amorphous InGaZnO₄ (a-InGaZnO₄), In atom (bonded to 6 O; 3.70 Å from the defect) at an O vacancy holding one H (charge +1; as H on metal; the missing O was bonded to 1 In, 1 Ga and 2 Zn; nearest metals Ga at 1.9 Å, In at 2.3 Å, Zn at 2.6 Å, Zn at 3.1 Å and In at 3.6 Å) by HSE06 on r2SCAN geometries (remark: such values missed their lab check, which had only other elements; a learned potential made the glass; includes a lasting rearrangement of the glass) => ¹¹⁵In C_Q -153 MHz